Calculated properties

With DFT (PBEsol), we obtain for Sn8CrGe7F48 (#69) a calculated density of 3.47 g/cm³ and a decomposition energy (negative if stable) of 32 meV per atom.
Calculations on BiGd3O3 (#12) with r2SCAN meta-GGA yield a calculated density of 8.80 g/cm³, a decomposition energy (negative if stable) of 7 meV per atom and an E_coh per atom of 6.22 eV atom⁻¹.
With r2SCAN meta-GGA, we obtain for IrPdO4 (#10) a calculated density of 9.39 g/cm³, a decomposition energy (negative if stable) of -20 meV per atom, an E_coh per atom of 4.48 eV atom⁻¹ and a Fermi-level density of states of 0.12 per eV per atom.
With r²SCAN+rVV10, we obtain for Ga5Zn3Ca2 (#115) a calculated density of 5.57 g/cm³, a decomposition energy (negative if stable) of -3 meV per atom, an E_coh per atom of 2.89 eV atom⁻¹ and a Fermi-level density of states of 0.27 per eV per atom.
Calculations on Ga4NiLu (#63) with r2SCAN meta-GGA yield a calculated density of 8.71 g/cm³, a decomposition energy (negative if stable) of -2 meV per atom, an E_coh per atom of 3.90 eV atom⁻¹ and a Fermi-level density of states of 0.27 per eV per atom.
With r2SCAN meta-GGA, we obtain for ZnAu3 (#64) a calculated density of 16.39 g/cm³, a decomposition energy (negative if stable) of -19 meV per atom, an E_coh per atom of 3.08 eV atom⁻¹ and a Fermi-level density of states of 0.19 per eV per atom.
Calculations on ZrHf2C2 (#166) with r2SCAN meta-GGA yield a calculated density of 10.32 g/cm³, a decomposition energy (negative if stable) of 48 meV per atom, an E_coh per atom of 7.63 eV atom⁻¹ and a Fermi-level density of states of 0.49 per eV per atom.
Calculations on Ta2HgO6 (#60) with r²SCAN+rVV10 yield a calculated density of 9.59 g/cm³, a decomposition energy (negative if stable) of 39 meV per atom and an E_coh per atom of 6.36 eV atom⁻¹.
Calculations on IrAuTe4 (#10) with r²SCAN+rVV10 yield a calculated density of 9.37 g/cm³, a decomposition energy (negative if stable) of -23 meV per atom, an E_coh per atom of 3.77 eV atom⁻¹ and a Fermi-level density of states of 0.15 per eV per atom.
Measurements on Al4C3 (D71, R-3m) find a density of 2.95 g/cm³. With r2SCAN meta-GGA, we obtain for rhombohedral tetraaluminium tricarbide (#166) (NM calculation) a calculated density of 2.98 g/cm³ and an E_coh per atom of 5.54 eV atom⁻¹.
Calculations on CdZn2S3 (Cmc21) with r2SCAN meta-GGA yield a calculated density of 4.41 g/cm³, a decomposition energy (negative if stable) of 5 meV per atom and an E_coh per atom of 3.05 eV atom⁻¹.
Calculations on MnLi2N2 (#164) with r2SCAN meta-GGA yield a calculated density of 3.91 g/cm³ and a decomposition energy (negative if stable) of -6 meV per atom.
With r²SCAN+rVV10, we obtain for Ta4Bi5NaO18 (#8) a calculated density of 9.32 g/cm³, a decomposition energy (negative if stable) of -6 meV per atom and an E_coh per atom of 5.89 eV atom⁻¹.
With r2SCAN meta-GGA, we obtain for Al4Au3Ho2Si2 (#65) a calculated density of 8.71 g/cm³, a decomposition energy (negative if stable) of -22 meV per atom and a Fermi-level density of states of 0.27 per eV per atom.
With r2SCAN meta-GGA, we obtain for CuIn8P7F48 (#1) a calculated density of 3.48 g/cm³, a decomposition energy (negative if stable) of 92 meV per atom and an E_coh per atom of 3.97 eV atom⁻¹.
With r2SCAN meta-GGA, we obtain for Sc2TeO6 (P321) a calculated density of 4.88 g/cm³, a decomposition energy (negative if stable) of -77 meV per atom and an E_coh per atom of 5.74 eV atom⁻¹.